Simulation summary

ordered Hf$_{0.5}$Zr$_{0.5}$S$_{2}$, 2D sheet
functional: PBE+SOC
calculated band gap: 1.13 eV